DFT results

According to PBEsol0, a neutral Mg vacancy in Mg2FeH6 (space group Fm-3m) (36-atom supercell) (remark: doubtful) has a computed widest gap in the density of states around EF of 0.871 eV.
At the GGA-PBEsol level, Se substituting for N (next to 1 As) in Mg2AsN3 (space group Cmc21) (1 in 24) (remark: doubtful: the cell isn't fully relaxed) shows a computed widest gap in the density of states around EF of 2.149 eV and a computed ε(lowest unoccupied) − ε(highest occupied) of 0.000 eV.
According to DFT-LDA, a neutral Bi vacancy (6-fold site) in ScBi3O6 (space group P21/c) (40-atom supercell) has a computed widest gap in the density of states around EF of 0.999 eV and a computed ε(lowest unoccupied) − ε(highest occupied) of 0.000 eV.
At the revPBE0 level, Hg4Zn2Se3Te3 (space group Pm) shows a computed widest gap in the density of states around EF of 0.727 eV and a computed ε(lowest unoccupied) − ε(highest occupied) of 0.727 eV.
According to optB88-vdW, a Bi-for-Re substitution in a sheet of ReOF2 (on 1 of 8 sublattice sites) has a computed widest gap in the density of states around EF of 0.374 eV and a computed ε(lowest unoccupied) − ε(highest occupied) of 0.200 eV.
At the GGA-PBEsol level, a neutral Se vacancy (site 1 of 2) in a sheet of Mo2SSe2Te (36-atom supercell) shows a computed widest gap in the density of states around EF of 0.917 eV and a computed ε(lowest unoccupied) − ε(highest occupied) of 0.917 eV.
At the HSE level, Sr2OsO6 (space group P-3) shows a computed widest gap in the density of states around EF of 1.861 eV and a computed ε(lowest unoccupied) − ε(highest occupied) of 1.861 eV.
At the r2SCAN+rVV10 level, neutral Co on the Li site in Na2LiCoH6 (space group P-3m1) (60-atom supercell) shows a computed widest gap in the density of states around EF of 0.882 eV and a computed ε(lowest unoccupied) − ε(highest occupied) of 0.882 eV.
According to GW (G₀W₀@r2SCAN), a Cr-for-Y substitution in Y2C3N6 (space group P-1) (on 1 of 6 sublattice sites) has a computed widest gap in the density of states around EF of 3.025 eV and a computed ε(lowest unoccupied) − ε(highest occupied) of 3.025 eV.
At the DFT-LDA level, a Si-for-S substitution (site 1 of 8) in AsS2 (space group P21) (on 1 of 16 sublattice sites) shows a computed widest gap in the density of states around EF of 0.626 eV and a computed ε(lowest unoccupied) − ε(highest occupied) of 0.626 eV.
According to DD-RSH-CAM, Sn3GeS3Se5 (space group Pm) has a computed widest gap in the density of states around EF of 1.183 eV and a computed ε(lowest unoccupied) − ε(highest occupied) of 1.183 eV.
At the r²SCAN level, a Ge-for-P substitution in CaTiP2O8 (space group C2/m) (on 1 of 6 sublattice sites) (remark: doubtful) shows a computed widest gap in the density of states around EF of 2.140 eV.
According to HISS, a S-for-O substitution in Hg2OCl (space group P-1) (on 1 of 8 sublattice sites) has a computed widest gap in the density of states around EF of 3.190 eV and a computed ε(lowest unoccupied) − ε(highest occupied) of 3.190 eV.
According to HSE06+D3(BJ), Br substituting for Se (site 2 of 3) in Ga8TeSe3S4 (space group P1) (1 in 6) has a computed widest gap in the density of states around EF of 0.977 eV and a computed ε(lowest unoccupied) − ε(highest occupied) of 0.000 eV.
According to HSE, a Se-for-O substitution (site 1 of 2) in La3LuO6 (space group R-3) (on 1 of 24 sublattice sites) has a computed widest gap in the density of states around EF of 4.597 eV and a computed ε(lowest unoccupied) − ε(highest occupied) of 4.597 eV.
At the SG4 level, neutral Cu on the Te site in CaLaCuSe2Te (space group Cmcm) (36-atom supercell) shows a computed widest gap in the density of states around EF of 0.711 eV and a computed ε(lowest unoccupied) − ε(highest occupied) of 0.000 eV.